Formula & Case & Theory & Remark & I$_{IR}$ per cell (E ⊥ surface) [km/mol] \\
\hline
Q³ α-cristobalite SiO$_2$(101) surface (4.9 SiOH nm⁻²) & band of the bend of OH bonded to Si (mixed with the Si-O stretch of OH bonded to Si; 2 modes per cell) at the reacting site before the step O-SiMe3* + MgCp2 → O-Mg(C5H5)* + Si(C5H5)Me3 (earlier: SiMe3(NMe2) binds at O-H and loses NMe2 as HNMe2), in-plane cell area of 1.6 nm² & r2SCAN+rVV10 & not checked against measurements & 240 \\